Relaxed structures from a DFT study of interstitial H in amorphous In-Y oxide (In:Y = 5:1)

They can include metastable forms and reference structures, such as a clean host or a free molecule. Learned potentials proposed many of the starting structures, and made any amorphous part.

A periodic cell (HIn50O90Y10, charge +1), relaxed in HSE06:
151
Lattice="12.6419 0 0 0 12.6419 0 0 0 12.6419" pbc="T T T"
Y 6.163 9.169 0.003
O 4.198 10.44 0.018
O 5.276 0.396 0.055
In 7.359 12.598 0.219
In 11.217 4.805 0.336
In 12.226 8.019 0.275
O 7.615 7.456 0.421
O 2.237 2.534 0.495
In 9.768 10.518 0.544
In 4.406 2.248 0.569
In 2.787 7.465 0.568
O 12.473 1.175 0.71
O 3.471 5.397 0.717
O 10.607 6.704 0.938
O 1.451 9.032 0.857
Y 5.724 5.86 1.171
O 0.967 6.452 1.192
In 10.448 1.295 1.322
O 9.949 3.431 1.26
In 1.653 4.406 1.297
O 4.705 7.992 1.341
O 8.099 1.416 1.53
In 7.753 3.473 1.539
O 6.477 11.034 1.6
In 1.574 0.941 1.866
O 5.568 3.453 1.885
O 2.109 11.537 1.863
In 4.436 11.702 1.889
O 3.733 1.039 2.212
In 8.827 7.286 2.231
O 12.335 4.356 2.342
O 9.413 9.376 2.259
O 7.573 5.556 2.381
O 12.044 8.501 2.561
In 12.22 6.482 2.913
Y 1.069 9.893 3.184
In 7.741 10.475 3.185
O 9.137 11.988 3.226
O 10.528 1.67 3.34
O 2.644 4.044 3.288
In 10.325 3.817 3.392
O 5.072 6.236 3.445
In 5.002 8.44 3.438
O 11.94 11.243 3.408
O 7.114 8.488 3.458
O 10.199 6.113 3.602
In 8.224 1.196 3.736
O 1.102 1.725 3.74
O 8.246 3.361 3.7
Y 4.516 2.432 3.779
O 4.633 10.669 3.791
O 6.186 0.922 3.885
In 3.105 5.992 4.01
O 2.848 8.316 4.021
In 10.803 9.595 4.11
In 6.869 4.985 4.29
In 0.809 3.729 4.42
O 0.992 5.99 4.362
In 10.927 0.036 4.6
O 1.763 11.035 5
O 11.457 3.984 5.065
In 1.689 0.413 5.215
O 3.717 0.881 5.237
O 5.343 3.896 5.165
O 12.587 9.038 5.183
In 5.628 12.125 5.223
O 9.395 8.561 5.291
O 7.328 10.829 5.266
O 7.83 6.267 5.575
In 9.959 6.61 5.637
O 5.21 8.543 5.636
In 3.394 9.887 5.615
O 9.091 0.835 5.692
In 7.372 8.639 5.899
O 10.562 11.005 5.973
O 12.422 0.395 6.079
O 3.085 6.138 6.094
Y 1.114 7.442 6.169
O 1.105 3.701 6.633
O 11.835 6.614 6.621
Y 0.069 10.639 6.759
O 4.603 11.152 6.837
In 8.718 11.539 6.767
O 7.656 3.667 6.875
In 4.8 6.97 6.906
O 5.975 0.964 7.011
In 11.834 4.531 7.023
O 2.039 9.25 7.14
In 5.612 3.267 7.153
In 3.911 0.605 7.349
In 8.993 2.179 7.315
O 1.946 0.047 7.508
O 3.598 2.785 7.662
In 2.658 4.764 7.695
In 7.803 5.543 7.707
O 9.804 5.801 7.692
O 6.797 7.378 7.686
O 10.977 2.719 7.767
O 7.569 10.037 7.84
Y 0.109 1.373 8.073
O 4.927 5.255 8.08
O 8.577 0.344 8.342
O 1.541 6.622 8.385
O 12.094 9.097 8.424
O 4.366 8.155 8.619
In 5.354 10.082 8.555
Y 11.228 7.149 8.899
O 12.475 11.993 8.926
In 6.583 0.716 9.098
O 12.08 4.977 9.1
O 5.943 2.71 9.188
Y 2.237 8.606 9.304
O 4.249 0.578 9.469
O 8.845 2.79 9.495
O 3.529 10.565 9.62
In 1.903 12.037 9.604
In 5.909 7.05 9.654
O 1.567 1.735 9.791
In 3.611 2.524 9.782
In 10.643 3.688 9.81
O 7.432 5.541 9.827
O 2.582 4.434 9.852
O 9.847 11.104 9.934
O 6.294 11.469 9.902
In 8.117 10.007 9.966
In 11.758 10.319 10.093
O 9.39 7.999 10.333
Y 9.62 0.602 10.403
In 0.939 5.711 10.414
O 6.407 8.907 10.435
O 11.441 1.885 10.532
O 1.139 10.167 10.648
In 7.167 3.414 10.654
O 12.293 7.275 10.89
H 9.975 8.373 11.017
O 7.571 1.164 11.102
O 2.566 7.045 11.133
In 4.505 11.872 11.099
O 10.076 5.046 11.258
In 3.852 5.268 11.27
O 4.645 3.308 11.448
In 0.638 2.073 11.632
In 8.45 6.263 11.568
O 5.402 6.534 11.605
O 2.414 12.529 11.608
O 0.363 4.241 12.001
O 11.2 9.628 12.075
O 7.945 10.538 12.136
O 7.34 4.491 12.405
In 2.029 10.719 12.515
O 9.787 12.527 12.618

A periodic cell (HIn50O90Y10, charge +1), relaxed in r2SCAN:
151
Lattice="12.6419 0 0 0 12.6419 0 0 0 12.6419" pbc="T T T"
O 4.155 10.44 0.031
O 5.239 0.403 0.057
In 7.352 12.593 0.198
In 11.211 4.836 0.333
O 2.246 2.516 0.45
O 7.563 7.489 0.435
In 12.12 8.062 0.385
In 9.785 10.542 0.526
In 4.416 2.279 0.578
In 2.762 7.449 0.598
O 12.453 1.201 0.706
O 3.463 5.395 0.735
O 10.448 6.747 0.811
O 1.446 9.009 0.964
Y 5.765 5.888 1.145
O 9.946 3.444 1.238
O 0.902 6.433 1.19
In 10.426 1.299 1.325
In 1.636 4.384 1.28
O 4.689 8.002 1.351
O 8.081 1.426 1.525
In 7.76 3.495 1.518
O 6.467 11.044 1.575
In 1.556 0.944 1.864
O 5.578 3.477 1.898
O 2.117 11.543 1.905
In 4.429 11.723 1.903
O 3.71 1.067 2.216
In 8.796 7.315 2.237
O 12.323 4.341 2.348
O 9.429 9.392 2.252
O 7.59 5.564 2.392
O 12.009 8.46 2.583
In 12.257 6.451 2.98
Y 1.078 9.878 3.216
In 7.747 10.487 3.161
O 9.162 11.999 3.182
O 10.527 1.691 3.346
O 2.64 3.99 3.279
In 10.314 3.833 3.387
O 5.104 6.238 3.448
In 5.001 8.441 3.435
O 11.957 11.249 3.406
O 7.127 8.49 3.454
O 10.209 6.116 3.565
In 8.224 1.199 3.724
O 1.027 1.695 3.747
O 8.236 3.361 3.704
Y 4.525 2.446 3.776
O 4.637 10.665 3.798
O 6.182 0.905 3.852
In 3.143 5.938 4.006
O 2.833 8.294 4.051
In 10.788 9.609 4.108
In 6.876 4.984 4.295
In 0.795 3.691 4.444
O 1.028 5.935 4.399
In 10.936 0.047 4.598
O 1.768 11.029 5.028
O 11.442 4.03 5.075
In 1.679 0.412 5.227
O 3.73 0.875 5.203
O 5.307 3.939 5.175
O 12.592 9.03 5.171
In 5.644 12.117 5.218
O 9.408 8.55 5.286
O 7.35 10.829 5.256
O 7.847 6.274 5.576
In 9.976 6.591 5.624
O 5.225 8.55 5.63
In 3.417 9.887 5.629
O 9.091 0.826 5.68
In 7.394 8.643 5.899
O 10.562 10.993 5.965
O 12.392 0.384 6.118
O 3.122 6.105 6.091
Y 1.135 7.431 6.158
O 11.836 6.663 6.616
O 1.073 3.637 6.677
O 7.662 3.68 6.817
Y 0.052 10.617 6.779
In 8.725 11.54 6.785
In 4.866 6.928 6.867
O 4.616 11.167 6.864
O 6.013 0.979 7.006
In 11.826 4.587 7.044
O 2.032 9.252 7.136
In 5.631 3.296 7.156
In 3.947 0.65 7.312
In 8.993 2.192 7.292
O 1.959 0.146 7.443
O 3.615 2.806 7.645
In 2.652 4.752 7.696
In 7.835 5.533 7.727
O 9.85 5.698 7.685
O 6.847 7.385 7.679
O 10.973 2.744 7.751
O 7.589 10.041 7.854
Y 0.103 1.432 8.077
O 4.976 5.261 8.12
O 8.591 0.363 8.34
O 1.615 6.592 8.359
O 12.012 9.108 8.447
O 4.432 8.159 8.562
In 5.42 10.096 8.579
Y 11.073 7.199 9.015
O 12.625 11.914 8.993
In 6.606 0.723 9.114
O 12.095 5.031 9.125
O 5.922 2.703 9.196
Y 2.372 8.538 9.215
O 4.142 0.567 9.479
O 8.823 2.806 9.486
In 2.026 12.168 9.513
In 5.961 7.041 9.648
O 3.465 10.557 9.631
O 1.601 1.777 9.77
In 3.663 2.57 9.786
In 10.635 3.706 9.776
O 7.453 5.523 9.839
O 2.594 4.438 9.869
O 9.842 11.136 9.918
O 6.252 11.512 9.939
In 8.25 9.803 9.971
In 11.723 10.335 10.118
O 9.302 7.944 10.169
Y 9.601 0.628 10.403
O 11.477 1.864 10.428
In 0.935 5.74 10.43
O 6.357 8.954 10.392
In 7.15 3.472 10.675
O 1.112 9.684 10.789
O 12.368 7.41 10.954
H 0.683 8.796 11.002
O 7.547 1.207 11.115
O 2.566 7.047 11.139
In 4.481 11.853 11.116
O 10.147 5.105 11.202
In 3.867 5.301 11.272
O 4.721 3.356 11.463
In 8.579 6.422 11.545
In 0.636 2.058 11.608
O 5.388 6.608 11.611
O 2.248 12.436 11.591
O 0.364 4.244 11.998
O 7.969 10.5 12.114
O 11.467 9.908 12.231
O 7.376 4.576 12.415
Y 6.141 9.17 12.617
In 1.986 10.676 12.58
O 9.745 12.563 12.591

A periodic cell (HIn50O90Y10, charge +1), relaxed in HSE06:
151
Lattice="12.6419 0 0 0 12.6419 0 0 0 12.6419" pbc="T T T"
O 4.179 10.451 0.033
O 5.239 0.409 0.052
In 7.347 12.606 0.215
In 11.207 4.826 0.348
O 7.59 7.473 0.396
In 12.149 8.06 0.381
O 2.224 2.519 0.489
In 9.774 10.514 0.475
In 4.404 2.274 0.582
In 2.773 7.442 0.583
O 12.452 1.199 0.725
O 3.466 5.395 0.723
O 10.525 6.736 0.874
O 1.466 9.007 0.952
Y 5.76 5.878 1.123
O 0.932 6.441 1.2
In 10.428 1.292 1.344
O 9.953 3.433 1.258
In 1.64 4.398 1.292
O 4.703 7.995 1.325
O 8.081 1.427 1.543
In 7.762 3.49 1.518
O 6.484 11.063 1.577
In 1.556 0.949 1.887
O 5.577 3.462 1.891
O 2.107 11.55 1.891
In 4.435 11.724 1.894
O 3.722 1.058 2.218
In 8.805 7.311 2.211
O 9.425 9.399 2.223
O 12.326 4.354 2.342
O 7.58 5.572 2.37
O 12.029 8.474 2.585
In 12.243 6.459 2.958
Y 1.073 9.892 3.219
In 7.754 10.49 3.161
O 2.639 4.019 3.29
O 9.141 12.004 3.253
O 10.527 1.677 3.359
In 10.327 3.821 3.398
O 5.086 6.242 3.432
In 5.006 8.44 3.417
O 7.122 8.506 3.415
O 11.947 11.245 3.442
O 10.208 6.115 3.575
In 8.223 1.213 3.747
O 8.248 3.373 3.694
O 1.068 1.709 3.771
Y 4.535 2.435 3.782
O 4.64 10.67 3.779
O 6.19 0.915 3.893
In 3.134 5.963 4.004
O 2.852 8.319 4.039
In 10.79 9.603 4.099
In 6.872 4.994 4.269
O 1.025 5.969 4.374
In 0.812 3.715 4.45
In 10.917 0.037 4.622
O 1.768 11.032 5.031
O 11.463 4.018 5.073
In 1.674 0.409 5.246
O 3.724 0.875 5.21
O 5.355 3.909 5.17
O 12.586 9.03 5.176
In 5.628 12.105 5.21
O 9.393 8.552 5.257
O 7.334 10.824 5.263
O 7.844 6.26 5.561
In 9.972 6.605 5.616
O 5.235 8.547 5.611
In 3.408 9.88 5.619
O 9.09 0.844 5.707
In 7.39 8.653 5.892
O 10.54 10.991 5.986
O 12.389 0.365 6.131
O 3.127 6.13 6.083
Y 1.125 7.425 6.155
O 11.835 6.654 6.603
O 1.091 3.709 6.659
Y 0.024 10.594 6.765
O 4.604 11.16 6.848
In 8.706 11.553 6.781
O 7.673 3.667 6.887
In 4.867 6.948 6.859
O 6.005 0.972 7.029
In 11.828 4.588 7.045
O 2.028 9.24 7.127
In 5.642 3.299 7.168
In 3.952 0.665 7.31
In 9.013 2.189 7.328
O 1.964 0.197 7.456
O 3.629 2.824 7.651
In 2.669 4.774 7.687
In 7.837 5.549 7.706
O 9.841 5.741 7.659
O 6.848 7.389 7.662
O 10.992 2.751 7.772
O 7.587 10.056 7.865
Y 0.087 1.389 8.103
O 4.978 5.274 8.087
O 8.594 0.359 8.356
O 1.614 6.605 8.355
O 11.975 9.117 8.439
O 4.447 8.171 8.554
In 5.413 10.112 8.576
Y 11.072 7.204 9
O 0.001 11.899 8.996
In 6.608 0.724 9.119
O 12.063 5.048 9.129
O 5.926 2.696 9.215
Y 2.389 8.539 9.203
O 4.112 0.573 9.474
O 8.853 2.793 9.516
In 2.038 12.167 9.507
In 5.96 7.048 9.636
O 3.462 10.556 9.621
O 1.567 1.774 9.802
In 3.622 2.565 9.778
In 10.656 3.696 9.81
O 2.583 4.452 9.846
O 7.447 5.522 9.815
O 6.216 11.524 9.926
In 8.259 9.786 9.958
O 9.847 11.123 9.964
In 11.731 10.328 10.112
O 9.299 7.928 10.151
Y 9.589 0.612 10.43
In 0.93 5.747 10.413
O 6.37 8.946 10.395
O 11.461 1.852 10.46
In 7.174 3.464 10.655
O 1.115 9.666 10.779
O 12.367 7.399 10.949
H 0.687 8.784 10.987
O 7.552 1.186 11.119
O 2.568 7.038 11.134
In 4.475 11.866 11.114
O 10.114 5.073 11.241
In 3.85 5.283 11.268
O 4.638 3.328 11.46
In 8.554 6.405 11.495
In 0.616 2.074 11.636
O 5.391 6.559 11.576
O 2.273 12.401 11.576
O 0.351 4.251 11.996
O 7.959 10.5 12.098
O 11.461 9.88 12.214
O 7.356 4.533 12.403
Y 6.161 9.178 12.615
In 2.012 10.665 12.578
O 9.736 12.552 12.628

A periodic cell (HIn50O90Y10, charge +1), relaxed in r2SCAN:
151
Lattice="12.6419 0 0 0 12.6419 0 0 0 12.6419" pbc="T T T"
O 4.14 10.415 0.017
O 5.29 0.375 0.068
Y 6.139 9.177 0.059
In 11.222 4.878 0.237
In 7.388 12.558 0.178
O 2.277 2.531 0.44
In 12.161 8.089 0.356
O 7.53 7.45 0.54
In 4.436 2.239 0.559
In 2.765 7.442 0.615
O 12.495 1.202 0.663
O 3.479 5.379 0.734
In 9.839 10.698 0.842
O 10.551 6.714 0.927
O 1.452 9.018 0.923
In 10.459 1.376 1.187
O 9.965 3.494 1.179
Y 5.729 5.891 1.225
O 0.936 6.421 1.204
In 1.644 4.377 1.285
O 8.092 1.45 1.437
O 4.666 8 1.409
In 7.758 3.497 1.523
O 6.391 10.958 1.605
In 1.575 0.935 1.831
O 5.576 3.455 1.89
O 2.097 11.524 1.891
In 4.399 11.672 1.909
O 3.713 1.031 2.204
In 8.821 7.242 2.286
O 12.344 4.304 2.37
O 7.574 5.521 2.437
O 9.438 9.273 2.393
O 12.061 8.454 2.62
O 9.095 11.892 2.76
In 12.235 6.428 2.945
O 10.499 1.626 3.241
Y 1.08 9.872 3.213
In 7.697 10.396 3.158
O 2.648 3.938 3.289
In 10.339 3.8 3.367
O 11.907 11.22 3.372
O 5.068 6.228 3.488
In 4.953 8.43 3.511
In 8.26 1.108 3.595
O 10.21 6.069 3.632
O 7.082 8.431 3.561
O 0.994 1.655 3.714
Y 4.555 2.407 3.747
O 8.267 3.295 3.679
O 6.215 0.859 3.82
O 4.595 10.651 3.843
In 3.131 5.872 4.046
O 2.786 8.322 4.158
In 10.8 9.549 4.169
In 6.925 4.897 4.347
In 0.783 3.668 4.422
O 1.02 5.918 4.385
In 11.025 0.084 4.561
O 1.751 11.045 5.044
O 11.431 3.881 5.09
In 1.735 0.439 5.203
O 3.757 0.874 5.232
O 5.294 3.903 5.15
O 12.6 9.059 5.231
O 7.385 10.836 5.226
In 5.652 12.099 5.219
O 9.416 8.546 5.415
O 9.122 0.76 5.559
O 7.856 6.227 5.607
In 9.968 6.579 5.691
O 5.193 8.544 5.703
In 3.363 9.872 5.71
In 7.378 8.612 5.928
O 10.598 11.026 5.92
O 12.452 0.413 6.083
O 3.088 6.104 6.12
Y 1.131 7.422 6.164
O 11.847 6.591 6.589
O 1.092 3.63 6.671
O 7.643 3.617 6.739
Y 0.103 10.749 6.743
In 8.755 11.483 6.771
In 4.851 6.899 6.907
O 4.622 11.132 6.868
O 5.997 0.925 6.984
In 11.832 4.541 7.04
In 5.598 3.211 7.115
In 9.01 2.15 7.193
O 1.901 9.282 7.279
In 3.923 0.557 7.363
O 1.942 12.63 7.491
O 3.58 2.726 7.643
O 10.972 2.681 7.738
In 2.665 4.721 7.707
In 7.787 5.439 7.729
O 9.819 5.618 7.747
O 6.846 7.324 7.705
O 7.588 10.001 7.85
Y 0.135 1.41 8.094
O 4.944 5.171 8.05
O 8.61 0.346 8.265
O 1.614 6.639 8.417
H 12.606 8.588 8.444
O 11.746 9.026 8.527
O 4.451 8.131 8.606
In 5.47 10.086 8.587
O 12.481 11.938 8.928
In 6.621 0.7 9.086
O 12.103 4.951 9.131
O 5.932 2.681 9.15
Y 10.814 6.973 9.322
O 8.802 2.789 9.437
Y 2.442 8.568 9.391
O 4.244 0.546 9.483
O 3.595 10.548 9.623
In 1.927 11.995 9.587
In 6.007 7.08 9.685
O 1.617 1.731 9.758
In 3.673 2.522 9.78
In 10.604 3.665 9.754
O 7.386 5.457 9.832
O 2.616 4.419 9.879
O 9.859 11.079 9.876
O 6.361 11.489 9.963
In 8.221 9.856 10.099
Y 9.631 0.597 10.34
O 9.115 7.902 10.296
In 11.745 10.363 10.281
In 0.954 5.755 10.391
O 11.476 1.877 10.46
O 6.343 8.974 10.472
O 1.163 10.088 10.6
In 7.126 3.403 10.669
O 12.279 7.309 10.986
O 7.576 1.185 11.08
O 10.136 5.24 11.079
In 4.521 11.846 11.116
O 2.59 7.04 11.164
In 3.901 5.274 11.281
O 4.76 3.321 11.444
In 0.677 2.077 11.585
In 8.406 6.342 11.606
O 5.426 6.58 11.639
O 2.361 12.508 11.61
O 0.376 4.25 11.984
O 8.039 10.508 12.265
O 7.383 4.542 12.406
O 11.416 9.946 12.367
In 1.969 10.699 12.528
O 9.822 12.595 12.501

A periodic cell (HIn50O90Y10, charge +1), relaxed in HSE06:
151
Lattice="12.6419 0 0 0 12.6419 0 0 0 12.6419" pbc="T T T"
O 5.294 0.407 0.037
O 4.119 10.442 0.016
Y 6.099 9.208 0.088
In 11.241 4.925 0.23
In 7.374 12.601 0.178
In 12.085 8.078 0.395
O 2.26 2.509 0.477
In 4.424 2.244 0.562
In 2.683 7.423 0.629
O 7.443 7.473 0.574
O 12.503 1.199 0.672
O 10.306 6.729 0.719
O 3.414 5.398 0.755
In 9.796 10.718 0.844
O 1.41 9.011 0.943
O 0.789 6.388 1.138
In 10.474 1.393 1.177
O 10.01 3.514 1.188
Y 5.71 5.931 1.21
In 1.621 4.358 1.282
O 8.096 1.482 1.427
O 4.592 8.005 1.421
In 7.763 3.516 1.509
O 6.34 10.955 1.604
In 1.573 0.929 1.864
O 5.581 3.444 1.88
O 2.077 11.518 1.884
In 4.365 11.64 1.928
O 3.73 0.998 2.201
In 8.804 7.246 2.275
O 12.402 4.281 2.41
O 7.564 5.527 2.412
O 9.401 9.266 2.396
O 12.03 8.387 2.628
O 9.01 11.872 2.678
In 12.346 6.397 3.051
O 10.479 1.592 3.228
Y 1.048 9.891 3.236
In 7.641 10.389 3.151
O 2.696 3.715 3.29
In 10.35 3.789 3.358
O 11.851 11.219 3.383
O 10.256 6.052 3.548
O 5.095 6.234 3.473
In 4.855 8.412 3.549
In 8.296 1.1 3.576
O 6.999 8.459 3.584
O 0.93 1.581 3.738
Y 4.63 2.3 3.739
O 8.269 3.303 3.662
O 6.273 0.832 3.867
O 4.607 10.692 3.872
In 3.39 5.441 4.193
O 2.733 8.509 4.23
In 10.774 9.559 4.161
In 6.933 4.903 4.318
O 1.274 5.85 4.273
In 0.796 3.619 4.403
In 11.058 0.108 4.599
O 11.453 3.792 5.061
O 5.239 3.947 5.113
O 1.702 11.096 5.062
O 12.589 9.07 5.207
O 7.4 10.843 5.237
In 1.732 0.47 5.265
O 3.757 0.876 5.252
In 5.671 12.09 5.257
O 9.385 8.551 5.367
O 9.143 0.772 5.559
O 7.886 6.202 5.569
In 9.988 6.612 5.613
O 5.177 8.553 5.729
In 3.344 9.951 5.719
In 7.353 8.628 5.898
O 10.589 11.027 5.934
Y 1.228 7.433 6.039
O 12.445 0.407 6.135
O 3.156 6.113 6.13
O 11.963 6.474 6.176
O 1.136 3.685 6.625
Y 0.09 10.723 6.725
O 7.653 3.634 6.782
In 8.757 11.485 6.786
O 4.623 11.16 6.891
O 5.995 0.97 7.006
In 11.865 4.562 6.983
In 4.867 6.945 6.975
In 5.606 3.269 7.147
In 9.029 2.152 7.199
O 1.893 9.29 7.272
In 3.939 0.6 7.385
O 1.962 0.047 7.522
O 10.998 2.714 7.717
O 3.606 2.762 7.663
In 2.668 4.752 7.717
In 7.866 5.487 7.697
O 9.893 5.783 7.655
O 6.876 7.334 7.69
O 7.581 10.026 7.875
O 4.951 5.184 8.046
Y 0.108 1.363 8.15
O 8.607 0.358 8.265
O 1.621 6.663 8.385
H 12.562 8.496 8.447
O 11.706 8.924 8.574
In 5.476 10.108 8.608
O 4.495 8.142 8.671
O 12.507 11.871 8.918
In 6.617 0.737 9.11
O 12.093 4.993 9.077
O 5.961 2.722 9.187
O 8.868 2.797 9.427
Y 10.732 6.947 9.443
Y 2.453 8.567 9.368
O 4.26 0.584 9.495
O 3.587 10.562 9.619
In 1.923 11.959 9.58
In 10.688 3.631 9.746
In 6.104 7.102 9.726
O 1.612 1.737 9.776
In 3.653 2.543 9.789
O 7.489 5.506 9.807
O 2.59 4.449 9.865
O 9.87 11.072 9.902
O 6.339 11.52 9.966
In 8.209 9.889 10.136
Y 9.625 0.585 10.348
In 11.744 10.317 10.285
O 11.512 1.817 10.399
In 0.934 5.774 10.363
O 9.079 7.93 10.391
O 6.347 9 10.508
In 7.221 3.468 10.619
O 1.154 10.043 10.612
O 12.233 7.253 11.042
O 7.606 1.207 11.071
O 10.147 5.181 11.054
In 4.502 11.873 11.117
O 2.55 7.044 11.171
In 3.857 5.289 11.286
O 4.66 3.339 11.461
In 0.685 2.05 11.6
O 5.406 6.541 11.619
O 2.334 12.469 11.589
In 8.503 6.37 11.741
O 0.351 4.216 11.967
O 8.005 10.564 12.278
O 7.425 4.551 12.385
O 11.356 9.92 12.374
In 1.962 10.672 12.531
O 9.839 12.619 12.501

A periodic cell (HIn50O90Y10, charge -1), relaxed in r2SCAN:
151
Lattice="12.6419 0 0 0 12.6419 0 0 0 12.6419" pbc="T T T"
O 5.325 0.511 0.003
O 4.193 10.492 0.069
Y 6.23 9.225 0.248
In 7.41 12.621 0.183
In 11.264 4.87 0.342
O 7.576 7.401 0.282
In 12.127 8.091 0.345
O 2.234 2.524 0.489
In 4.409 2.305 0.56
In 2.714 7.422 0.591
O 12.47 1.229 0.654
O 3.421 5.38 0.672
O 10.383 6.768 0.713
In 9.926 10.744 0.842
O 1.434 9.012 0.92
Y 5.723 5.846 1.051
O 0.862 6.41 1.233
In 10.466 1.437 1.26
O 9.945 3.535 1.308
In 1.651 4.384 1.294
O 4.599 7.966 1.327
O 8.118 1.459 1.505
In 7.723 3.499 1.532
O 6.447 11.189 1.628
In 1.564 0.878 1.79
O 2.116 11.492 1.882
In 4.411 11.705 1.937
O 5.517 3.445 1.965
In 8.748 7.298 2.123
O 3.709 1.029 2.193
O 9.47 9.315 2.348
O 12.343 4.312 2.387
O 7.534 5.573 2.385
O 12.042 8.399 2.613
O 6.913 8.566 2.742
O 9.161 11.939 2.964
In 12.298 6.421 3.075
Y 1.081 9.884 3.224
In 7.733 10.434 3.158
O 10.506 1.679 3.322
O 2.621 3.935 3.306
O 11.889 11.17 3.261
In 10.259 3.852 3.428
In 4.94 8.37 3.441
O 5.03 6.188 3.463
O 0.915 1.52 3.637
O 10.188 6.099 3.553
In 8.253 1.159 3.658
O 8.195 3.35 3.703
Y 4.518 2.378 3.775
O 4.627 10.621 3.832
O 6.218 0.885 3.88
In 3.124 5.861 4.147
O 2.826 8.255 4.126
In 10.797 9.52 4.138
In 0.737 3.513 4.345
In 6.785 4.964 4.277
In 11.003 0.001 4.499
O 1.033 5.857 4.516
O 1.786 11.113 4.993
O 11.452 3.956 5.089
O 5.262 3.864 5.168
O 9.173 8.57 5.152
O 12.635 9.07 5.188
O 7.361 10.808 5.23
In 5.647 12.091 5.229
In 1.695 0.549 5.307
O 3.792 0.795 5.266
O 9.139 0.772 5.599
O 7.643 6.293 5.597
In 9.744 6.631 5.572
O 5.276 8.464 5.635
In 3.391 9.892 5.638
O 10.546 10.942 5.854
O 12.366 0.267 6.103
In 7.353 8.772 6.193
O 1.33 2.692 6.262
O 3.125 6.016 6.284
Y 1.072 7.418 6.298
O 11.646 6.81 6.468
O 7.767 3.626 6.699
Y 0.089 10.681 6.787
In 8.777 11.566 6.767
O 4.686 11.069 6.889
In 11.62 4.709 7.007
In 4.904 6.897 6.985
O 6.046 0.902 7.051
In 5.762 3.161 7.106
H 0.84 5.053 7.083
In 9.087 2.173 7.223
O 2.06 9.269 7.166
In 2.435 4.27 7.34
In 3.962 0.478 7.396
O 1.966 12.569 7.541
O 3.746 2.705 7.619
O 9.74 5.746 7.598
O 11.047 2.771 7.716
In 7.711 5.487 7.745
O 6.922 7.508 7.835
O 5.545 5.183 7.933
O 7.608 10.145 7.909
Y 0.14 1.405 8.001
O 8.677 0.381 8.303
O 11.88 9.352 8.401
O 1.008 7.097 8.553
O 4.431 8.078 8.699
In 5.445 10.082 8.708
Y 11.19 7.36 8.868
O 11.941 5.097 9.099
O 12.458 12.108 9.064
In 6.688 0.751 9.164
O 6.001 2.734 9.237
Y 2.321 8.663 9.343
O 8.86 2.824 9.375
O 4.242 0.595 9.498
O 2.582 4.588 9.527
In 1.899 12.084 9.648
O 1.627 1.837 9.717
In 3.674 2.583 9.734
O 3.591 10.608 9.674
In 10.639 3.715 9.799
In 6.117 7.121 9.797
O 7.617 5.61 9.928
O 9.852 11.167 9.985
O 6.362 11.54 10.018
O 9.404 8.083 10.116
In 8.265 9.904 10.151
In 11.742 10.376 10.225
In 0.848 5.821 10.325
Y 9.722 0.638 10.379
O 11.505 1.952 10.499
In 7.308 3.536 10.646
O 6.397 9.026 10.566
O 1.175 10.159 10.634
O 12.1 7.259 11.027
O 7.69 1.231 11.103
O 2.456 7.073 11.132
In 4.527 11.917 11.149
In 3.728 5.323 11.156
O 4.478 3.39 11.437
O 9.935 4.801 11.392
In 8.88 6.586 11.493
In 0.695 2.102 11.583
O 5.282 6.535 11.569
O 2.342 12.571 11.668
O 0.402 4.287 11.959
O 8.09 10.527 12.338
O 11.469 9.982 12.355
O 7.103 4.415 12.461
In 2.003 10.692 12.533
O 9.842 0.004 12.579
